{"formula": "C4 Nb1 Ta2 Ti1", "sg": "Cmmm", "case": "[100], [001] shear strain component = +4.5%", "xc": "r²SCAN", "mean distance to the nearest neighbour [Å]": 2.165, "shortest distance from Ta to its first shell of neighbours [Å]": 2.171, "longest distance from Ta to its first shell of neighbours [Å]": 2.271}
{"formula": "Hf1 S8 Sn3", "sg": "R-3m", "case": "+1.5% (0001) biaxial strain, out-of-plane dimension fixed", "xc": "PBEsol", "mean distance to the nearest neighbour [Å]": 2.569, "shortest distance from Sn to its first shell of neighbours [Å]": 2.581, "longest distance from Sn to its first shell of neighbours [Å]": 2.586}
{"formula": "InGaAl2N4", "sg": "P3m1", "case": "+2% biaxial strain in the (11-20) plane, other dimensions held", "xc": "PBEsol", "mean distance to the nearest neighbour [Å]": 1.955, "shortest distance from In to its first shell of neighbours [Å]": 2.091, "longest distance from In to its first shell of neighbours [Å]": 2.218}
{"formula": "Bi2 Ge1 Se2 Te2", "case": "freestanding sheet", "xc": "rev-vdW-DF2", "mean distance to the nearest neighbour [Å]": 2.946, "height between the outermost atoms [Å]": 10.98, "lattice constant a [Å]": 4.187, "mean distance from the Bi site to its 6 nearest neighbours [Å]": 3.066}
{"formula": "Co1 Ir1", "sg": "R-3m", "case": "+1.6% axial strain along [11-20] at fixed cross-section", "xc": "PBE", "remark": "not the ground state", "mean distance to the nearest neighbour [Å]": 2.606, "shortest distance from Co to its first shell of neighbours [Å]": 2.606, "longest distance from Co to its first shell of neighbours [Å]": 2.706}
{"formula": "Se1 Te1 Zr1", "sg": "P-6m2", "case": "same cell size and shape as MoSeTe", "xc": "PBE+D3(BJ)", "mean distance to the nearest neighbour [Å]": 2.749, "mean distance from the Zr site to its 6 nearest neighbours [Å]": 2.749}
{"formula": "ordered NbS1.5Se0.5", "case": "freestanding sheet, same cell size and shape as Mo2S3Se", "xc": "PBE", "mean distance to the nearest neighbour [Å]": 2.468, "height between the outermost atoms [Å]": 3.412, "mean distance from the Nb site to its 6 nearest neighbours [Å]": 2.483}
{"formula": "C2 Si1 Ti1", "sg": "R3m", "case": "same cell size and shape as TaSiC2", "xc": "PBEsol", "mean distance to the nearest neighbour [Å]": 1.962, "mean distance from the Ti site to its 4 nearest neighbours [Å]": 2.048}
{"formula": "Mo2 Si6 W1", "sg": "C222", "case": "-4.5% (001) biaxial strain, out-of-plane dimension fixed", "xc": "PBE", "mean distance to the nearest neighbour [Å]": 2.517, "shortest distance from Mo to its first shell of neighbours [Å]": 2.534, "longest distance from Mo to its first shell of neighbours [Å]": 2.569}
{"formula": "Pb1 Se3 Si1", "sg": "R3m", "case": "+1.6% (0001) biaxial strain, out-of-plane dimension fixed", "xc": "rev-vdW-DF2", "mean distance to the nearest neighbour [Å]": 2.650, "shortest distance from Se to its first shell of neighbours [Å]": 2.558, "longest distance from Se to its first shell of neighbours [Å]": 2.778}
{"formula": "Ga1 Ge2 Sc1 Te5", "sg": "P3m1", "case": "+2% (0001) biaxial strain, out-of-plane dimension fixed", "xc": "rVV10", "mean distance to the nearest neighbour [Å]": 2.895, "shortest distance from Sc to its first shell of neighbours [Å]": 2.941, "longest distance from Sc to its first shell of neighbours [Å]": 3.006}
{"formula": "ferroelectric LiNbO3", "sg": "R3c", "case": "-3% uniaxial strain along [11-20], other dimensions held", "xc": "PBEsol", "mean distance to the nearest neighbour [Å]": 1.897, "shortest distance from Nb to its first shell of neighbours [Å]": 1.868, "longest distance from Nb to its first shell of neighbours [Å]": 2.138}